Calculated properties

ordered TiSi0.5Ge0.5 (space group C2/m) / PET-OMAD-S (machine-learned potential) / Voigt–Reuss–Hill shear modulus 54.60 GPa / Young's modulus (Voigt–Reuss–Hill average) 142.5 GPa